Calculated properties

Calculations on the O4 V1 W1 (010) surface (space group Pbcn) (t_film = 16.6 Å) with hybrid DFT (HSE06) (remark: not the ground state; doubtful: the cells may be in different spin or electronic states, so their differences needn't come from the stated change) yield an E_vac − E_CBM of 4.91 eV.
With HISS, we obtain for La1 N1 O2 Ti1 (space group P1) a theoretical largest E_g near the Fermi energy of 3.019 eV and a theoretical electronic gap between occupied and empty levels of 3.019 eV.